Calculations on the complex formed by a substitutional Zr impurity at the Al site and a substitutional Si impurity at the Al site in aluminum nitride (charge 0, spin 1, about C1 symmetry, nucleus: Al with 4 N at 1.83 to 1.90 Å, 3.21 Å from the atom with the most spin) with HSE06 hybrid DFT yield a ²⁷Al quadrupolar coupling constant of -4.06 MHz, a η_EFG of 0.49, an atomic spin population (Voronoi partitioning) of 0.018 electrons, a s-orbital spin population in the atom's PAW sphere of 0.003 electrons, an integrated p spin density inside the atomic PAW sphere of 0.004 electrons and a d-orbital spin population in the atom's PAW sphere of 0.002 electrons.